Computed values

crystal	symmetry	case	functional	remark	result
MnNi₂Rh	P4/mmm, No. 123	-	r2SCAN + SOC	-	orbital magnetic moment of manganese with spins along c 0.027 μ_B; orbital magnetic moment of rhodium with spins along c 0.003 μ_B; orbital moment per Mn atom (M ∥ a) 0.019 μ_B; orbital moment per Ni atom (M ∥ a) 0.040 μ_B; orbital moment per Rh atom (M ∥ a) 0.007 μ_B
CaNi₂Pt₃	P6/mmm, No. 191	-	r²SCAN	The state that began with all its spins parallel has lost its moments, and lies 13 meV per spin above this order in r2SCAN, which is far less than parallel spins do in the model. So its spins don't follow the model, and none of these values can be relied on	TMF 119 K; Curie–Weiss θ -105 K; maximum spin wave speed c_max 63 km s⁻¹
Ba₂TiSi₂O₈(100) on top of Bi₂GeO₅(110)	-	-	r2SCAN+rVV10 with HSE06 band edges	this method missed its lab check	barrier height for electrons going from Bi₂GeO₅ to Ba₂TiSi₂O₈ 1.25 eV
W₂MoSe₄S₂	P3m1, No. 156	electrons	HSE06 + SOC	-	maximum power factor per unit relaxation time (PF/τ) at 300 K 5.5 ×10¹⁰ W/(m K² s); maximum power factor per unit relaxation time (PF/τ) at 600 K 12 ×10¹⁰ W/(m K² s); maximum power factor per unit relaxation time (PF/τ) at 900 K 22 ×10¹⁰ W/(m K² s)
CoP3	Im-3	O on P's site	HSE	-	acceptor ionization energy (−/0) 0.00 eV; Ec − ε(−/0) 0.19 eV
1:2 ordered perovskite barium magnesium niobate	-	substitutional lanthanum on the barium site, site 1a at 0 0 0, in the growth that favours it most	r2SCAN with HSE06 band edges	further charges may be stable	formation energy at the VBM for charge state +1 -3.53 eV
BiFeIrO₆	P-31c, No. 163	193Ir Mössbauer spectrum	r²SCAN	-	Ir quadrupole splitting 2.34 mm/s; EFG Vzz (Ir) 15.2 ×10²¹ V/m²; quadrupole asymmetry parameter for iridium 0.00
SrMg2Sn4	C2/c	-	r²SCAN	-	elastic anisotropy index Aᵁ 2.3
CuSnAsS₄	Imma, No. 74	-	r2SCAN + SOC	The undoped crystal's own electrons and holes change the coefficient by 10 μV/K or more up to 10¹⁸ per cm³ at 300 K, up to 10¹⁹ at 600 K and up to 10²⁰ at 900 K, and the second set's often at heavier doping and lower temperature too. Those values, of which some even have their sign reversed, hang on the gap, and on giving electrons and holes the same relaxation time. r2SCAN usually makes a gap too narrow. HSE06 gives these bands a gap of 0.66 eV	undoped b-axis Seebeck coefficient at 300 K -50 μV/K
Lu₃ScO₆	R-3, No. 148	holes	HSE06 + SOC	-	thermoelectric power (TEP) at 900 K with doping of 1e+18 per cubic centimetre 860 μV/K; thermoelectric power (TEP) at 900 K with doping of 1e+19 per cubic centimetre 662 μV/K; thermoelectric power (TEP) at 900 K with doping of 1e+20 per cubic centimetre 464 μV/K; thermoelectric power (TEP) at 900 K with doping of 1e+21 per cubic centimetre 267 μV/K
Nb₂VFe	P4/mmm, No. 123	-	r2SCAN + SOC	-	orbital magnetic moment of vanadium with spins along c -0.028 μ_B; orbital moment per Fe atom (M ∥ a) 0.039 μ_B
Fe₆ZnGe₆	P6/mmm, No. 191	-	r2SCAN + SOC	-	orbital magnetic moment of iron with spins along c 0.054 μ_B; orbital moment per Fe atom (M ∥ a) 0.055 μ_B